When CsZnI3 (Cmc21) is calculated with DFT (LDA) (remark: doubtful: it relaxed to a cell whose proportions differ from the given one's by over 8%), the ΔHf is -1.3 eV per atom. When Ca6 S1 Se1 Te4 (C2/m) is calculated with optB88-vdW (remark: doubtful: it includes the strain energy of another functional's geometry), the ΔHf is -1.9 eV per atom. When Ag2 Ge1 S2 Se2 Zn1 (Fmm2) is calculated with DFT-PBEsol, the ΔHf is -0.3 eV per atom. When Al7P2As3Sb2 (R3m) is calculated with hybrid DFT (HSE06), the ΔHf is -0.5 eV per atom.